Task: estimate the scalar-relativistic Hartree-Fock result for an isolated pair of neutral Fe and Lu atoms (lowest electronic state found, head-on collision, by centre-of-mass energy) (remark: not checked against measurements).
Answer: distance of closest approach (at 10 eV) 1.642 Å, distance of closest approach (at 30 eV) 1.325 Å, distance of closest approach (at 100 eV) 1.047 Å, distance of closest approach (at 300 eV) 0.835 Å, distance of closest approach (at 1000 eV) 0.630 Å and distance of closest approach (at 3000 eV) 0.4562 Å

Task: estimate the scalar-relativistic CCSD(T) result for a neutral Br atom interacting with a neutral Tl atom in vacuum (lowest-energy state found, zero impact parameter, as a function of c.m. collision energy) (remark: not checked against measurements).
Answer: distance of closest approach (at 300 eV) 0.958 Å, distance of closest approach (at 1000 eV) 0.710 Å and distance of closest approach (at 3000 eV) 0.518 Å

Task: estimate the scalar-relativistic PBE0 result for a neutral O atom interacting with a neutral Os atom in vacuum (lowest-energy state found, zero impact parameter, as a function of c.m. collision energy) (remark: not checked against measurements; lacks spin-orbit coupling, which matters here).
Answer: distance of closest approach (at 1 eV) 1.300 Å, distance of closest approach (at 3 eV) 1.266 Å, distance of closest approach (at 10 eV) 1.183 Å, distance of closest approach (at 30 eV) 1.052 Å and distance of closest approach (at 100 eV) 0.863 Å

Task: estimate the scalar-relativistic LDA result for a neutral P atom interacting with a neutral I atom in vacuum (lowest-energy state found, zero impact parameter, as a function of c.m. collision energy) (remark: not checked against measurements).
Answer: distance of closest approach (at 1 eV) 1.825 Å, distance of closest approach (at 3 eV) 1.753 Å, distance of closest approach (at 10 eV) 1.602 Å, distance of closest approach (at 30 eV) 1.388 Å, distance of closest approach (at 100 eV) 1.090 Å and distance of closest approach (at 300 eV) 0.817 Å

Q: What does scalar-relativistic Hartree-Fock give for an isolated pair of neutral Si and Pb atoms (lowest electronic state found, head-on collision, by centre-of-mass energy) (remark: not checked against measurements; lacks spin-orbit coupling, which matters here)?
A: The distance of closest approach (at 1 eV) is 2.043 Å, the distance of closest approach (at 3 eV) is 1.918 Å, the distance of closest approach (at 10 eV) is 1.657 Å, the distance of closest approach (at 30 eV) is 1.378 Å and the distance of closest approach (at 100 eV) is 1.080 Å.

Q: What does scalar-relativistic Hartree-Fock give for an isolated pair of neutral Rh and Re atoms (lowest electronic state found, head-on collision, by centre-of-mass energy) (remark: not checked against measurements; lacks spin-orbit coupling, which matters here)?
A: The distance of closest approach (at 3 eV) is 2.040 Å, the distance of closest approach (at 10 eV) is 1.697 Å, the distance of closest approach (at 30 eV) is 1.428 Å and the distance of closest approach (at 100 eV) is 1.176 Å.

Q: What does scalar-relativistic PBE0 give for an isolated pair of neutral Sr and Re atoms (lowest electronic state found, head-on collision, by centre-of-mass energy) (remark: not checked against measurements)?
A: The distance of closest approach (at 300 eV) is 0.942 Å, the distance of closest approach (at 1000 eV) is 0.699 Å and the distance of closest approach (at 3000 eV) is 0.515 Å.

Q: What does scalar-relativistic Hartree-Fock give for a neutral S atom interacting with a neutral Pt atom in vacuum (lowest-energy state found, zero impact parameter, as a function of c.m. collision energy) (remark: not checked against measurements)?
A: The distance of closest approach (at 300 eV) is 0.831 Å, the distance of closest approach (at 1000 eV) is 0.594 Å and the distance of closest approach (at 3000 eV) is 0.4182 Å.

Q: What does scalar-relativistic r²SCAN give for a neutral Li atom interacting with a neutral Hf atom in vacuum (lowest-energy state found, zero impact parameter, as a function of c.m. collision energy) (remark: not checked against measurements; lacks spin-orbit coupling, which matters here)?
A: The distance of closest approach (at 1 eV) is 1.883 Å, the distance of closest approach (at 3 eV) is 1.609 Å, the distance of closest approach (at 10 eV) is 1.273 Å, the distance of closest approach (at 30 eV) is 1.012 Å and the distance of closest approach (at 100 eV) is 0.741 Å.

Task: estimate the scalar-relativistic Hartree-Fock result for a neutral Mn atom interacting with a neutral Hg atom in vacuum (lowest-energy state found, zero impact parameter, as a function of c.m. collision energy) (remark: not checked against measurements).
Answer: distance of closest approach (at 1000 eV) 0.654 Å and distance of closest approach (at 3000 eV) 0.4728 Å

Q: What does scalar-relativistic PBE0 give for a neutral B atom interacting with a neutral Xe atom in vacuum (lowest-energy state found, zero impact parameter, as a function of c.m. collision energy) (remark: not checked against measurements)?
A: The distance of closest approach (at 1000 eV) is 0.414 Å and the distance of closest approach (at 3000 eV) is 0.2591 Å.

Q: What does scalar-relativistic CCSD(T) give for a neutral Mg atom interacting with a neutral Sb atom in vacuum (lowest-energy state found, zero impact parameter, as a function of c.m. collision energy) (remark: not checked against measurements; less sure, as one determinant describes the pair poorly; the basis may hold a barely bound electron too tightly)?
A: The distance of closest approach (at 3000 eV) is 0.355 Å.

Q: What does scalar-relativistic PBE0 give for a neutral H atom interacting with a neutral Re atom in vacuum (lowest-energy state found, zero impact parameter, as a function of c.m. collision energy) (remark: not checked against measurements; lacks spin-orbit coupling, which matters here)?
A: The distance of closest approach (at 1 eV) is 1.191 Å, the distance of closest approach (at 3 eV) is 1.112 Å, the distance of closest approach (at 10 eV) is 0.955 Å, the distance of closest approach (at 30 eV) is 0.763 Å and the distance of closest approach (at 100 eV) is 0.546 Å.

Task: estimate the scalar-relativistic LDA result for a neutral C atom interacting with a neutral Fe atom in vacuum (lowest-energy state found, zero impact parameter, as a function of c.m. collision energy) (remark: not checked against measurements).
Answer: distance of closest approach (at 1000 eV) 0.3342 Å and distance of closest approach (at 3000 eV) 0.2073 Å

Task: estimate the scalar-relativistic PBE0 result for a neutral Ne atom interacting with a neutral P atom in vacuum (lowest-energy state found, zero impact parameter, as a function of c.m. collision energy) (remark: not checked against measurements).
Answer: distance of closest approach (at 1000 eV) 0.3494 Å and distance of closest approach (at 3000 eV) 0.2145 Å

Task: estimate the scalar-relativistic r²SCAN result for a neutral O atom interacting with a neutral Nb atom in vacuum (lowest-energy state found, zero impact parameter, as a function of c.m. collision energy) (remark: not checked against measurements).
Answer: distance of closest approach (at 1 eV) 1.271 Å, distance of closest approach (at 3 eV) 1.239 Å, distance of closest approach (at 10 eV) 1.156 Å, distance of closest approach (at 30 eV) 1.020 Å, distance of closest approach (at 100 eV) 0.829 Å and distance of closest approach (at 300 eV) 0.644 Å

Task: estimate the scalar-relativistic r²SCAN result for a neutral He atom interacting with a neutral Co atom in vacuum (lowest-energy state found, zero impact parameter, as a function of c.m. collision energy) (remark: not checked against measurements).
Answer: distance of closest approach (at 300 eV) 0.3623 Å, distance of closest approach (at 1000 eV) 0.2203 Å and distance of closest approach (at 3000 eV) 0.1198 Å

Q: What does scalar-relativistic MP2 give for a neutral Mo atom interacting with a neutral Re atom in vacuum (lowest-energy state found, zero impact parameter, as a function of c.m. collision energy) (remark: not checked against measurements; lacks spin-orbit coupling, which matters here)?
A: The distance of closest approach (at 100 eV) is 1.146 Å.

Q: What does scalar-relativistic MP2 give for a neutral Mn atom interacting with a neutral Zr atom in vacuum (lowest-energy state found, zero impact parameter, as a function of c.m. collision energy) (remark: not checked against measurements)?
A: The distance of closest approach (at 100 eV) is 0.988 Å, the distance of closest approach (at 300 eV) is 0.795 Å, the distance of closest approach (at 1000 eV) is 0.586 Å and the distance of closest approach (at 3000 eV) is 0.4059 Å.

Task: estimate the scalar-relativistic Hartree-Fock result for a neutral O atom interacting with a neutral Rb atom in vacuum (lowest-energy state found, zero impact parameter, as a function of c.m. collision energy) (remark: not checked against measurements).
Answer: distance of closest approach (at 1 eV) 1.782 Å, distance of closest approach (at 3 eV) 1.628 Å, distance of closest approach (at 10 eV) 1.344 Å, distance of closest approach (at 30 eV) 1.090 Å, distance of closest approach (at 100 eV) 0.852 Å and distance of closest approach (at 300 eV) 0.642 Å

Task: estimate the scalar-relativistic Hartree-Fock result for a neutral As atom interacting with a neutral Br atom in vacuum (lowest-energy state found, zero impact parameter, as a function of c.m. collision energy) (remark: not checked against measurements).
Answer: distance of closest approach (at 1 eV) 1.890 Å, distance of closest approach (at 3 eV) 1.787 Å, distance of closest approach (at 10 eV) 1.598 Å, distance of closest approach (at 30 eV) 1.368 Å, distance of closest approach (at 100 eV) 1.078 Å and distance of closest approach (at 300 eV) 0.827 Å

Q: What does scalar-relativistic r²SCAN give for an isolated pair of neutral Sr and Os atoms (lowest electronic state found, head-on collision, by centre-of-mass energy) (remark: not checked against measurements)?
A: The distance of closest approach (at 300 eV) is 0.942 Å, the distance of closest approach (at 1000 eV) is 0.703 Å and the distance of closest approach (at 3000 eV) is 0.517 Å.

Q: What does scalar-relativistic ωB97M-V give for a neutral Sn atom interacting with a neutral Ba atom in vacuum (lowest-energy state found, zero impact parameter, as a function of c.m. collision energy) (remark: not checked against measurements)?
A: The distance of closest approach (at 1 eV) is 2.384 Å, the distance of closest approach (at 3 eV) is 2.195 Å, the distance of closest approach (at 10 eV) is 1.921 Å, the distance of closest approach (at 30 eV) is 1.631 Å, the distance of closest approach (at 100 eV) is 1.294 Å and the distance of closest approach (at 300 eV) is 1.012 Å.

Task: estimate the scalar-relativistic r²SCAN result for a neutral Se atom interacting with a neutral Ru atom in vacuum (lowest-energy state found, zero impact parameter, as a function of c.m. collision energy) (remark: not checked against measurements).
Answer: distance of closest approach (at 1000 eV) 0.632 Å and distance of closest approach (at 3000 eV) 0.4571 Å

Q: What does scalar-relativistic r²SCAN give for an isolated pair of neutral K and Rh atoms (lowest electronic state found, head-on collision, by centre-of-mass energy) (remark: not checked against measurements)?
A: The distance of closest approach (at 1000 eV) is 0.575 Å and the distance of closest approach (at 3000 eV) is 0.3928 Å.

Q: What does scalar-relativistic MP2 give for an isolated pair of neutral Co and Te atoms (lowest electronic state found, head-on collision, by centre-of-mass energy) (remark: not checked against measurements)?
A: The distance of closest approach (at 3 eV) is 1.755 Å, the distance of closest approach (at 10 eV) is 1.561 Å, the distance of closest approach (at 30 eV) is 1.351 Å and the distance of closest approach (at 100 eV) is 1.094 Å.

Q: What does scalar-relativistic MP2 give for an isolated pair of neutral Mo and Os atoms (lowest electronic state found, head-on collision, by centre-of-mass energy) (remark: not checked against measurements; lacks spin-orbit coupling, which matters here; less sure, as one determinant describes the pair poorly)?
A: The distance of closest approach (at 100 eV) is 1.152 Å.

Task: estimate the scalar-relativistic PBE0 result for a neutral Be atom interacting with a neutral W atom in vacuum (lowest-energy state found, zero impact parameter, as a function of c.m. collision energy) (remark: not checked against measurements).
Answer: distance of closest approach (at 300 eV) 0.579 Å, distance of closest approach (at 1000 eV) 0.3863 Å and distance of closest approach (at 3000 eV) 0.2471 Å

Q: What does scalar-relativistic Hartree-Fock give for a neutral Ag atom interacting with a neutral Ba atom in vacuum (lowest-energy state found, zero impact parameter, as a function of c.m. collision energy) (remark: not checked against measurements)?
A: The distance of closest approach (at 1 eV) is 2.506 Å, the distance of closest approach (at 3 eV) is 2.223 Å, the distance of closest approach (at 10 eV) is 1.855 Å, the distance of closest approach (at 30 eV) is 1.545 Å, the distance of closest approach (at 100 eV) is 1.242 Å and the distance of closest approach (at 300 eV) is 0.994 Å.

Task: estimate the scalar-relativistic Hartree-Fock result for a neutral Tc atom interacting with a neutral Ag atom in vacuum (lowest-energy state found, zero impact parameter, as a function of c.m. collision energy) (remark: not checked against measurements).
Answer: distance of closest approach (at 1 eV) 2.270 Å, distance of closest approach (at 3 eV) 2.067 Å, distance of closest approach (at 10 eV) 1.776 Å, distance of closest approach (at 30 eV) 1.484 Å, distance of closest approach (at 100 eV) 1.168 Å and distance of closest approach (at 300 eV) 0.925 Å

Q: What does scalar-relativistic LDA give for a neutral Mo atom interacting with a neutral Tl atom in vacuum (lowest-energy state found, zero impact parameter, as a function of c.m. collision energy) (remark: not checked against measurements; lacks spin-orbit coupling, which matters here)?
A: The distance of closest approach (at 1 eV) is 2.120 Å, the distance of closest approach (at 3 eV) is 2.003 Å, the distance of closest approach (at 10 eV) is 1.780 Å, the distance of closest approach (at 30 eV) is 1.537 Å and the distance of closest approach (at 100 eV) is 1.240 Å.

Q: What does scalar-relativistic CCSD(T) give for a neutral F atom interacting with a neutral Si atom in vacuum (lowest-energy state found, zero impact parameter, as a function of c.m. collision energy) (remark: not checked against measurements)?
A: The distance of closest approach (at 1000 eV) is 0.3296 Å and the distance of closest approach (at 3000 eV) is 0.1988 Å.